Calculated properties

## orthorhombic Y2SrO4 (Cmcm, no. 63)
DFT-r2SCAN results
Sr-projected mean phonon frequency: 141 cm⁻¹
Y-projected mean phonon frequency: 194 cm⁻¹
O-projected mean phonon frequency: 371 cm⁻¹

## cubic Al3InP4 (P-43m, no. 215)
DFT-r2SCAN results
remark: signs depend on the cell's orientation
second-order nonlinear coefficient d14: 24.6 pm/V

## CdSeO4 (Pmn21), holes
r²SCAN+SOC results
900 K Seebeck coefficient when doped to 1e+18 carriers per cubic centimeter: 906 uV/K
900 K Seebeck coefficient when doped to 1e+19 carriers per cubic centimeter: 707 uV/K
900 K Seebeck coefficient when doped to 1e+20 carriers per cubic centimeter: 509 uV/K
900 K Seebeck coefficient when doped to 1e+21 carriers per cubic centimeter: 311 uV/K

## orthorhombic Pd2Y3Si3 (Cmcm, no. 63)
DFT-r2SCAN results
root-mean-square displacement of Y along one axis at 0 K: 0.038 Å
root-mean-square displacement of Pd along one axis at 0 K: 0.040 Å
root-mean-square displacement of Si along one axis at 0 K: 0.051 Å

## monoclinic AgRuP2O8 (C2/m, no. 12), temperature: 600 K
DFT-r2SCAN results
κ_L,a: 1.5 W/(m·K)
lattice thermal conductivity along [010]: 2.4 W/(m·K)
κ_L,c: 1.1 W/(m·K)

## orthorhombic TiGeO4 (Cmmm, no. 65)
DFT-r2SCAN results
pressure derivative of the highest mode frequency: 5.2 cm-1/GPa
−∂ln ν/∂ln V for the topmost phonon mode: 1.50
lowest mode gamma of vibrations at 50 cm-1 or higher: -4.0
bulk modulus: 236 GPa

## monoclinic YS2 (C2/m, no. 12), electrons in the conduction band
HSE06+SOC results
900 K Seebeck coefficient when doped to 1e+18 carriers per cubic centimeter: -624 uV/K
900 K Seebeck coefficient when doped to 1e+19 carriers per cubic centimeter: -428 uV/K
900 K Seebeck coefficient when doped to 1e+20 carriers per cubic centimeter: -251 uV/K
900 K Seebeck coefficient when doped to 1e+21 carriers per cubic centimeter: -139 uV/K

## monoclinic SrBaAs6 (Cm, no. 8)
HSE06+SOC results
undoped Seebeck coefficient along the third-best conducting direction at 300 K: 16 uV/K
undoped Seebeck coefficient along the third-best conducting direction at 600 K: -142 uV/K
undoped Seebeck coefficient along the third-best conducting direction at 900 K: -176 uV/K

## TiFeRuSn (F-43m), at 600 K
DFT-r2SCAN results
cubic anharmonic force as a percentage of the harmonic force at classical thermal displacements: 18
percentage contribution of four-phonon processes to the scattering of heat-carrying phonons: 8
percentage of lattice thermal conductivity from wave-like tunnelling: 2

## monoclinic GaP3O9 (Cc, no. 9)
DFT-r2SCAN results
total (electronic + ionic) dielectric constant: 5.9

## orthorhombic TlP5 (Pmc21, no. 26)
HSE06+SOC results
relaxation-time-normalized electrical conductivity of the undoped crystal parallel to the a axis at 900 K: 0.00027 ×10¹⁸ per Ω m s
intrinsic b-axis conductivity per unit relaxation time (σ_b/τ) at T = 900 K: 0.00026 ×10¹⁸ per Ω m s
intrinsic c-axis conductivity normalised by the relaxation time τ at 900 K: 0.00028 ×10¹⁸ per Ω m s

## cubic LaH3, electrons in the conduction band
HSE06+SOC results
maximum PF/τ at 300 K: 28 ×10¹⁰ W/(m K² s)
maximum PF/τ at 600 K: 91 ×10¹⁰ W/(m K² s)
maximum PF/τ at 900 K: 160 ×10¹⁰ W/(m K² s)

## RbGd2CuS4 (Cmcm), at 300 K
DFT-r2SCAN results
phonon thermal conductivity: 3.1 W/(m·K)
isotopically pure lattice thermal conductivity: 3.1 W/(m·K)
polycrystalline lattice thermal conductivity (100 nm grain size): 2.1 W/(m·K)
phonon thermal diffusivity: 1.9 mm²/s
isochoric volumetric heat capacity: 1.62 MJ/(m³ K)
heat-capacity-weighted anharmonic linewidth-to-frequency ratio in percent: 1.9

## α-NiMoO4 (C2/m)
PBEsol+U results
total (electronic + ionic) dielectric constant: 10.2

## tetragonal Sn4S5 (I4/m, no. 87)
r²SCAN+rVV10 results
cell volume per atom: 24.0 Å³ per atom

## orthorhombic BeBr2 (Ibam, no. 72)
DFT-r2SCAN results
Fröhlich-model mass m* of valence-band holes: 3.6 m0
electron Fröhlich mass: 0.55 m0